With r2SCAN+U, we obtain for Cu8Sr15BaO24 (C2) a ΔH_f of -2.4 eV/atom.
With r2SCAN, we obtain for LiCu2PS4 (I-42m) a V/N of 18 Å3/atom.